First-principles data

[EAM (force field)] Fe5Ni6Cu [Cmmm]: bulk modulus B_0 = 139 GPa
[MACE-MPA-0 (machine-learned potential)] SrAgCuGe2 [#22]: bulk modulus B_0 = 61 GPa
[PET-OMat-S (machine-learned potential)] Ba3SrTiCoO8 [#38]: bulk modulus B_0 = 90 GPa
[PET-OMat-S (machine-learned potential)] Sc3CoCu2 [#123]: bulk modulus B_0 = 97 GPa
[PET-OMat-S (machine-learned potential)] NiAu2Zn [#99]: bulk modulus B_0 = 135 GPa
[SevenNet-l3i5 (machine-learned potential)] Fe7InC2 [#225]: bulk modulus B_0 = 250 GPa
[MACE-MPA-0 (machine-learned potential)] La3SmN4 [#221]: bulk modulus B_0 = 132 GPa
[GGA-PBEsol] Y2VAsO8 [#82]: bulk modulus B_0 = 156 GPa
[PET-MAD-S 1.6 (machine-learned potential)] Cs2AgAuTe2 [#187]: bulk modulus B_0 = 25 GPa
[MACE-MPA-0 (machine-learned potential)] Sc5SiSe2S3 [#12]: bulk modulus B_0 = 66 GPa
[PET-OMAD-S (machine-learned potential)] ordered Sc4AsSe0.5S2.5 [#71]: bulk modulus B_0 = 97 GPa
[GGA-PBEsol] ordered Cd0.4Zn0.6Se0.4Te0.6 [#8]: bulk modulus B_0 = 51 GPa
[GGA-PBEsol] SrNi2Mg3 [P6/mmm]: bulk modulus B_0 = 53 GPa
[HSE] Ba3AlO [#221]: bulk modulus B_0 = 34 GPa
[GGA-PBEsol] Li3PS3O [#8]: bulk modulus B_0 = 35 GPa
[r²SCAN] Nb3VAu2 [#38]: bulk modulus B_0 = 184 GPa
[PET-OMat-S (machine-learned potential)] BaIrAl4 [#51]: bulk modulus B_0 = 63 GPa
[PET-OMat-S (machine-learned potential)] Pd2AuGa2 [#127]: bulk modulus B_0 = 131 GPa
[r²SCAN] Ta5Pd [#2]: bulk modulus B_0 = 211 GPa
[LDA] BaPd3Ga4 [P4/mmm]: bulk modulus B_0 = 95 GPa
[GGA-PBEsol] ordered Mg0.5Zn0.5Se0.5Te0.5 [#160]: bulk modulus B_0 = 48 GPa
[PET-OMat-S (machine-learned potential)] FeTi2Si2 [#12]: bulk modulus B_0 = 160 GPa
[PET-OMAD-S (machine-learned potential)] Pt3GeBi5 [#157]: bulk modulus B_0 = 64 GPa
[SevenNet-0 (machine-learned potential)] TaPt2 [#62]: bulk modulus B_0 = 231 GPa
[GGA-PBEsol] K2NaCuF6 [#225] (remark: not the ground state): bulk modulus B_0 = 48 GPa
[SevenNet-0 (machine-learned potential)] HfSbTe [Immm] (remark: doubtful: it relaxed to a cell whose proportions differ from the given one's by over 8%): bulk modulus B_0 = 69 GPa
[rVV10] TiNbSe [#129]: bulk modulus B_0 = 67 GPa
[GGA-PBEsol] Ag2Cu7 [#12]: bulk modulus B_0 = 151 GPa
[rVV10] Ga2SnI6 [#146]: bulk modulus B_0 = 14 GPa
[PET-MAD-S 1.6 (machine-learned potential)] HfZr5GaSb2 [#38]: bulk modulus B_0 = 105 GPa
[PET-OMat-S (machine-learned potential)] WNi12Zn3 [#123]: bulk modulus B_0 = 185 GPa
[PET-OMAD-S (machine-learned potential)] RuPt8 [#139]: bulk modulus B_0 = 277 GPa